DFT results

1. MgZrO3 [R3c], interstitial H: the study of a defect (r2SCAN, against HSE06's band edges) defect's formation energy in mid-gap, under the growth that favours it 0.94 eV
2. orthorhombic lutetium molybdate, antisite Mo on the Lu sublattice (Mo_Lu): the study of a defect (r2SCAN, against HSE06's band edges) defect's formation energy in mid-gap, under the growth that favours it 0.23 eV
3. β-Si3N4 [P63/m], P on Si's site: the study of a defect (r2SCAN, against HSE06's band edges) defect's formation energy in mid-gap, under the growth that favours it 1.33 eV
4. Ga2Sr2O5 [Pbca], Cd at an interstitial site (Cd_i): the study of a defect (r2SCAN, against HSE06's band edges) defect's formation energy in mid-gap, under the growth that favours it 2.02 eV, interstitial's formation energy in mid-gap, from its element 2.02 eV
5. C2N2SeS2 [Pnma], P substituting for S (P_S): the study of a defect (r2SCAN+rVV10, against HSE06's band edges) defect's formation energy in mid-gap, under the growth that favours it 2.09 eV
6. ZnMgSi2As4 [I-4], Bi substituting for Si (Bi_Si): the study of a defect (r2SCAN, against HSE06's band edges) defect's formation energy in mid-gap, under the growth that favours it 1.35 eV, defect's formation energy in mid-gap on its cheapest site, under the growth that favours it 1.35 eV
7. MgGeAs2 [I-42d], Rh on Ge's site: the study of a defect (r2SCAN, against HSE06's band edges) defect's formation energy in mid-gap, under the growth that favours it 2.84 eV
8. TiS2 [R-3m], interstitial Cl: the study of a defect (r2SCAN+rVV10, against HSE06's band edges) defect's formation energy in mid-gap, under the growth that favours it 1.78 eV, interstitial's formation energy in mid-gap, from its element 0.43 eV
9. RbBa2Bi5 [Cmc21], interstitial H: the study of a defect (r2SCAN+rVV10, against HSE06's band edges) defect's formation energy in mid-gap, under the growth that favours it 1.33 eV
10. brookite (titanium dioxide), Bi substituting for Ti (Bi_Ti): the study of a defect (r2SCAN, against HSE06's band edges) defect's formation energy in mid-gap, under the growth that favours it 1.89 eV, defect's formation energy in mid-gap on its cheapest site, under the growth that favours it 1.89 eV
11. PdGeS3 [C2/m], As substituting for S (As_S): the study of a defect (r2SCAN+rVV10, against HSE06's band edges) defect's formation energy in mid-gap, under the growth that favours it 1.40 eV
12. AlMg2AgTe4 [I-42m], Cu at an interstitial site (Cu_i): the study of a defect (r2SCAN+rVV10, against HSE06's band edges) defect's formation energy in mid-gap, under the growth that favours it 1.28 eV, interstitial's formation energy in mid-gap, from its element 1.28 eV
13. lutetium hafnate (Lu2Hf2O7) [C2/m], S at an interstitial site (S_i): the study of a defect (r2SCAN, against HSE06's band edges) defect's formation energy in mid-gap, under the growth that favours it 1.70 eV, interstitial's formation energy in mid-gap, from its element 1.70 eV